{"formula": "Sn2SeS", "sg": "Pmc21", "xc": "optB86b-vdW", "mean atomic volume [Å³/atom]": 25.8}
{"formula": "Mn3Pd", "sg": "P-4m2", "xc": "r²SCAN", "calculated band gap [eV]": 0.00}
{"formula": "Cu2MgSiTeSe3", "sg": "Cm", "xc": "r²SCAN+rVV10", "remark": "with most of the surface rearranged", "area fraction of the dominant facet family in the Wulff shape [%]": 25}
{"formula": "LaIr2Ge2", "sg": "P4/nmm", "xc": "r²SCAN+rVV10", "total magnetic moment per atom [μ_B/atom]": 0.00}
{"formula": "BiSc3S6", "sg": "C2/c", "xc": "HSE06", "calculated band gap [eV]": 2.50}
{"formula": "Na5Gd4Si4O16F", "sg": "I-4", "xc": "r²SCAN", "shear modulus of elasticity [GPa]": 50, "modulus of elasticity in tension [GPa]": 130}
{"formula": "Li2CaTiO4", "sg": "I-42m", "case": "(001) surface", "xc": "band alignment in G0W0 (on r²SCAN's bands)", "E_vac − E_VBM (G0W0, lowest-energy surface) [eV]": 6.58, "one-shot GW electron affinity at the most stable facet [eV]": -0.69}
{"formula": "Ta7Nb8C16Bi", "sg": "P-1", "xc": "r²SCAN", "bulk modulus K [GPa]": 296}
{"formula": "InAsSe", "sg": "Pnma", "xc": "G0W0 with spin-orbit coupling", "calculated band gap [eV]": 1.43}
{"formula": "TaMo4", "sg": "I4/m", "xc": "r²SCAN", "shear modulus of elasticity [GPa]": 118, "modulus of elasticity in tension [GPa]": 308}
{"formula": "PbTa2O6", "sg": "Pnma", "xc": "an optimally tuned hybrid (PBE-based)", "tuned short-range exact-exchange mixing parameter [%]": 22.9, "quadratic spread of the Wannier function used to tune the functional [Å²]": 1.21}
{"formula": "Pd13Ga5", "sg": "C2/m", "case": "(11-2) surface", "xc": "RPBE", "adsorption energy of atomic hydrogen at the GGA-RPBE level [eV]": -0.36, "adsorption energy of atomic sulfur at the GGA-RPBE level [eV]": -1.162, "RPBE adsorption energy difference E_ads(H) − E_ads(S) [eV]": 0.80}
{"formula": "Co3Si", "sg": "P63/mmc", "xc": "r²SCAN", "elongation of the Wulff shape": 1.04, "equilibrium crystal shape (ECS) flatness": 1, "area fraction of the dominant facet family in the Wulff shape [%]": 43, "area-averaged γ of the equilibrium crystal shape (ECS) [J/m²]": 1.85, "E_form (5 nm NP) [eV/atom]": 0.015, "sphericity Ψ of the equilibrium particle shape": 0.92}
{"formula": "Co2VGe", "sg": "Fm-3m", "case": "(211) surface", "xc": "r²SCAN", "workfunction [eV]": 4.26}
{"formula": "monoclinic CoGeO3", "xc": "r²SCAN", "total magnetic moment per atom [μ_B/atom]": 0.00}
{"formula": "MgAl10O16", "sg": "Cm", "xc": "r²SCAN", "clamped-ion permittivity ε∞ computed with the r2SCAN functional": 2.98}